Within PBEsol, Mn substituting for Ta (MnTa) (site 3 of 3) in tetragonal ordered TaW$_{0.8}$Mo$_{0.2}$ (P4/mmm, no. 123) (1 out of 20) is found to have a near-Fermi-level density of states (DOS, window half-width ≈ 0.4 eV) of 0.678 states/eV per atom.

The (010) surface of HfTa2C2 (Immm) (8.6 Å film) was studied in r²SCAN, where its specific surface energy equals 2.3 J/m2.

Neutral Mn on the P site (MnP) (site 1 of 3) in tetragonal Ir$_3$MnLa$_2$P$_4$ (P-4m2, no. 115) (30-atom cell, μ$_i$ = μ$_i$(pure element)) was studied in HSE06 (remark: doubtful: it includes the strain energy of another functional's geometry), where its ΔE$_f$ equals -3.5 eV.

In2SnGeTe4 (P2/m) was studied in HISS, where its near-Fermi-level density of states (DOS, window half-width ≈ 0.4 eV) equals 0.334 states/eV per atom.

half-Heusler RhTiSb (F-43m, no. 216) was studied in r²SCAN+D3(BJ)-ATM, where its hole eff. mass (directional harmonic avg.) equals 0.645 m_e.

A slab cut parallel to the (001) plane of Cu$_4$Pt$_2$La$_3$ (~8 Å thick ({10-11} of the parent hexagonal lattice), outermost Cu replaced by Ni) was studied in vdW-DF, where its near-Fermi-level density of states (DOS, window half-width ≈ 0.2 eV) equals 0.423 states/eV per atom.

Within r²SCAN, neutral Pd on the Sn site (PdSn) in a sheet of SnPd$_5$Te$_2$ (32-site supercell) is found to have an E$_{vac}$ − E$_F$ of 4.6 eV.

Within LDA, WMo5Al2 (P-4m2) is found to have a near-Fermi-level density of states (DOS, window half-width ≈ 0.4 eV) of 0.441 states/eV per atom.